HSE predicts that interstitial titanium in β-Si₃N₄ (space group P6₃/m) (remark: a lower state may be missing; this method missed its lab check on levels) has an emission linewidth at 300 K for electron capture by the +2 charge state of 0.53 eV.

HSE predicts that substitutional nitrogen on the fluorine site in fluorite CaF₂ has a FWHM at 300 K of the luminescence from hole capture by a centre of charge -1 of 0.78 eV.

DD-RSH-CAM gives substitutional molybdenum on the aluminum site in Al₅Y₃O₁₂ garnet (on the 16a site with 6 O neighbours at a mean 1.92 Å) a FWHM at 300 K of the luminescence from hole capture by a centre of charge 0 of 0.77 eV.

HSE predicts that substitutional silicon on the nitrogen site in ordered Sc₀.₁₂₅Al₀.₈₇₅N (space group Cm) (an ordered alloy, on the 2a site with 4 Al neighbours at a mean 1.94 Å) (remark: not checked against measurements) has a FWHM at 300 K of the luminescence from hole capture by a centre of charge -1 of 0.53 eV.

DD-RSH-CAM predicts that substitutional gadolinium on the titanium site in anatase TiO₂ (remark: this method missed its lab check on levels) has an emission linewidth at 300 K for electron capture by the 0 charge state of 0.80 eV.

HSE predicts that substitutional lead on the carbon site in beta-SiC has an emission linewidth at 300 K for electron capture by the +1 charge state of 0.43 eV.

HSE predicts that interstitial tungsten in CdI2-type HfS₂ (remark: a lower state may be missing; a less sure level; this method missed its lab check on levels) has an emission linewidth at 300 K for electron capture by the +3 charge state of 0.34 eV.

DD-RSH-CAM predicts that substitutional zirconium on the lead site in tetragonal TiPbO₃ (space group P4mm) has a FWHM at 300 K of the luminescence from hole capture by a centre of charge +1 of 0.72 eV.

HSE predicts that Na on Ge's site in rutile GeO2 (space group P42/mnm) (remark: a charge may not be stable) has an emission linewidth at 300 K for electron capture by the -2 charge state of 0.76 eV.

DD-RSH-CAM gives interstitial Ru in wurtzite GaN (space group P63mc) (remark: a lower state may be missing; a charge may not be stable; this method missed its lab check on levels) a FWHM at 300 K of the luminescence from hole capture by a centre of charge +1 of 0.64 eV.

HSE gives interstitial tungsten in ordered InAs₀.₂₅P₀.₇₅ (space group P4̄3m) (an ordered alloy) (remark: a lower state may be missing; this method missed its lab check on levels) a FWHM at 300 K of the luminescence from hole capture by a centre of charge +1 of 0.28 eV.

DD-RSH-CAM predicts that interstitial palladium in wurtzite AlN (remark: a lower state may be missing; this method missed its lab check on levels) has an emission linewidth at 300 K for electron capture by the +1 charge state of 0.67 eV.

HSE gives substitutional molybdenum on the cerium site in ceria (CeO₂) a FWHM at 300 K of the luminescence from hole capture by a centre of charge +1 of 0.61 eV.

DD-RSH-CAM predicts that substitutional phosphorus on the zinc site in sphalerite ZnTe has an emission linewidth at 300 K for electron capture by the +1 charge state of 0.51 eV.

DD-RSH-CAM predicts that interstitial Pd in rutile SnO2 (space group P42/mnm) (remark: a lower state may be missing; this method missed its lab check on levels) has a FWHM at 300 K of the luminescence from hole capture by a centre of charge +2 of 0.70 eV.

DD-RSH-CAM gives substitutional iridium on the aluminum site in ordered In₀.₁₂₅Al₀.₈₇₅N (space group Cm) (an ordered alloy, on the 4b site with 4 N neighbours at a mean 1.90 Å) an emission linewidth at 300 K for electron capture by the +1 charge state of 0.61 eV.